formula & symmetry & case & functional & remark & result \\
\hline
Cl-terminated Si(100)-(2×1) (one Cl per dimer atom) & - & one impact of a neutral 50 eV Xe atom, vertical incidence, aimed 0.1 Å from the highest Si, line passing 0.75 Å from an Cl at z = +1.9 Å and 0.10 Å from an Si at z = 0 (z up from the top), slab 0 K & r²SCAN molecular dynamics & not checked against measurements; one trajectory, not a mean & final translational energy E_f of scattered Xe 1.45 eV; reflected Xe energy as a percentage of its incident energy 2.9 %; Xe reflection angle (from the surface normal) 11 deg; θ_scat of reflected Xe (measured from the incident direction) 169 deg \\
the aqueous cleavage of the Si-F bond of Si(OH)3-F by water & - & 1 further explicit water, in pure water, associative path & LC-ωPBE-D3(BJ)/SMD//B3LYP-D4 & this method missed its lab check; the change with temperature is unreliable & decadic logarithm of the Eyring–Polanyi rate per bond in s⁻¹ at 80 °C in neat water -2.8; decadic logarithm of the Eyring–Polanyi rate per bond in s⁻¹ at 160 °C in neat water -1.4 \\
a-In-Zn-O (cation ratio In:Zn = 1:2) & - & O atom (bonded to 2 In and 1 Zn; to 2 In and 2 Zn without the defect; 2.85 Å from the defect) at interstitial H (charge -1; as H on metal; nearest metals Zn at 1.8 Å, In at 1.9 Å, In at 2.3 Å, Zn at 2.8 Å and Zn at 3.2 Å) & HSE06 on r²SCAN geometries & such values missed their lab check; a learned potential made the glass; usually not the lowest form at this charge; includes a lasting rearrangement of the glass & electric quadrupole coupling constant C_Q of the O-17 nucleus 4.39 MHz \\
α-cristobalite SiO2(101) with 4.9 single silanols per nm² & - & C atom (in a molecule with no bond to the surface; bonded to 3 H and C; one of 3 alike) of intact adsorbed dicobalt hexacarbonyl tert-butylacetylene, coverage 0.61 per nm² & r²SCAN on r²SCAN+rVV10 geometries & - & C Bader charge (ground state) -0.02 e; Bader atomic charge q(C) in the core-hole final state, hole charge counted -1.10 e; increase in the adsorbate's Bader electron population with the core hole (an overestimate of the charge transfer) 0.03; range (max − min) of C 1s shifts over like atoms in the initial-state approximation 0.08 eV \\
Al2O3 on the As-terminated In0.5Ga0.5As(001) surface & - & Ga atom (bonded to 3 As at 2.41 to 2.45 Å; 3.5 Å from the defect's centre; 2.9 Å into the In0.5Ga0.5As from the interface) at an As dangling bond (backed by one As, one Ga and one In) with O in place of the As (charge 0; 1.5 Å into the In0.5Ga0.5As from the interface) in a stack & PBEsol ΔSCF on HSE06 geometries & atoms' shifts narrowly missed their lab check; one small model of the interface; the alloy is an ordered stand-in & ΔBE(Ga 2p) vs. the interior average of defect-free In0.5Ga0.5As 0.24 eV; initial-state term of the Ga 2p XPS chemical shift, measured from the mean peak position within the In0.5Ga0.5As layer of the defect-free model 0.25 eV; core-hole screening term in the gallium 2p photoemission shift from the mean line inside the In0.5Ga0.5As before the defect is introduced -0.01 eV \\
SiCl2* dissociation into SiCl* and Cl* on Si-terminated Mo3Si(110) with 11.8 preadsorbed O atoms per nm² & - & slab cell with a surface area of 1.35 nm² & harmonic transition-state theory on optB88-vdW//rev-vdW-DF2 & the same calculation in rev-vdW-DF2 missed its lab check on clean surfaces' barriers; the surface itself rearranges; the layer rearranges into a higher form than its reference, and a lower one may exist; the layer has a lower arrangement that the search missed; the saddle has no imaginary mode on a rigid slab & log10(k1/s⁻¹), forward step, T = 200 °C 7.3; log10(k1/s⁻¹), forward step, T = 300 °C 8.2; log10(k1/s⁻¹), forward step, T = 400 °C 8.8 \\
gaseous WCl5(NHMe) & - & name: pentachloro(methylamido)tungsten & G0W0@ωB97X-D3(BJ)//ωB97X-D3(BJ) & not checked against measurements & vertical ionization energy from occupied level 19 (counted from the HOMO, degenerate levels as one) 24.6 eV; vertical ionization energy from occupied level 20 (counted from the HOMO, degenerate levels as one) 25.0 eV; vertical ionization energy from occupied level 21 (counted from the HOMO, degenerate levels as one) 25.5 eV; vertical ionization energy from occupied level 22 (counted from the HOMO, degenerate levels as one) 28.4 eV \\
the reaction H2* → 2 H* on Al-terminated Al3Ti(110) precovered with 21.4 H per nm² & - & 1.4 nm² cell & optB88-vdW//rev-vdW-DF2 & the same calculation in rev-vdW-DF2 missed its lab check on clean surfaces' barriers; the surface itself rearranges; the barrier may be too high, as the path starts above the reactants' lowest state; the layer rearranges into a higher form than its reference, and a lower one may exist; DFT didn't follow the whole path & reverse activation barrier from the separately adsorbed products 1.42 eV \\
amorphous In-Ga-Zn oxide (In:Ga:Zn = 3:2:1) & - & Ga atom (bonded to 4 O and 1 H; to 5 O without the defect; 1.74 Å from the defect) at an O vacancy holding one H (charge -1; as H on metal; the missing O was bonded to 1 In, 1 Ga and 1 Zn; nearest metals In at 1.9 Å, Ga at 2.0 Å, Zn at 2.4 Å, In at 2.5 Å and Ga at 3.0 Å) & HSE06 on r²SCAN geometries & such values missed their lab check; a learned potential made the glass; it may ionize in a larger cell; metals trap two of the electrons, and in HSE06 such forms are almost never as stable as charge +1; includes a lasting rearrangement of the glass & ⁷¹Ga NMR quadrupolar coupling parameter C_Q -13.7 MHz \\
cobalt disilicide & Fm-3m & Cr_i & optB86b-vdW on r²SCAN geometries & not checked against measurements & E_sol(Cr) vs. bulk Cr -0.39 eV \\
PtAl2 & Fm-3m & free-standing 0.56 nm diameter [110] nanowire, 6 atoms per repeat, as Al4Pt2, 300 K, current along the wire & RPBE on rescaled r²SCAN geometries & not checked against measurements; partly reconstructed from the ideal cut; very sensitive to the Fermi level & ballistic conductance 3.42 G₀; ballistic conductance per unit cross-sectional area 1.05 ×10¹⁵ S/m²; area-normalized ballistic conductance relative to bulk 1.21; ratio of electrical conductivity to that of the bulk for a common constant relaxation time 0.693 \\
ScCp3 adsorbed on Sc/Si-terminated ScSi(010) (axes c < a < b) & - & - & RPBE//rev-vdW-DF2 & the same calculation in rev-vdW-DF2 missed its lab check; an adsorbate's ring lies on the surface, and has nearly left its metal & adsorption energy E_ads (negative = bound) -0.08 eV \\
ordered Ga0.875Al0.125As & F-43m & Cu_Ga, chemically ordered alloy, host site 4a with 4-fold As coordination, d_avg = 2.46 Å, in the growth limit that most favors the defect, μ_Cu = 0 eV and μ_Ga = -0.9 eV vs. the elements & r²SCAN with HSE06 band edges & not checked against measurements & formation energy at the VBM for charge state 0 1.51 eV; formation energy at the VBM for charge state -1 1.65 eV; formation energy at the VBM for charge state -2 2.26 eV; formation energy with the Fermi level at midgap 0.78 eV \\
titanium(IV) carbide & Fm-3m & (210) facet, 15.5 Å slab, with a stepped cut in a cell of 4.33 × 9.68 Å, on one of the slab's two faces, for the outermost C atom & DFT (r2SCAN) & may depend on the slab's thickness & Bader charge (lower of 2 distinct values) -1.74 e; Bader atomic charge (maximum of 2 unique values) -0.88 e; shortest C-C interatomic distance 1.373 Å; nearest C–Ti separation 2.109 Å \\
CH3CH2I* → CH2CH2I* + H* on Ru(0001) precovered with 0.6 cymene nm⁻² & - & 1.59 nm² cell, cymene: p-cymene & harmonic transition-state theory on optB88-vdW//rev-vdW-DF2 & the same calculation in rev-vdW-DF2 missed its lab check on clean surfaces' barriers; the saddle is mainly another motion than the bond's breaking; may be too fast, as any rise to the separated fragments isn't counted; a reactant or product has no intact minimum; further bonds break past the saddle & log10(k1/s⁻¹), forward step, T = 200 °C 11.8; log10(k1/s⁻¹), forward step, T = 300 °C 12.0; log10(k1/s⁻¹), forward step, T = 400 °C 12.2 \\
clean Cu(111) & - & Cl atom (bonded to W, and to 2 Cu of the surface; one of 2 alike) of intact adsorbed WCl5, coverage = 1.14/nm2 & PBEsol ΔSCF on r²SCAN+rVV10 geometries & its lab check passed, but had no case like this; may be in another magnetic state & Cl 2p3/2 binding energy (referenced to the Fermi level, calibrated to one measured line) 198.42 eV \\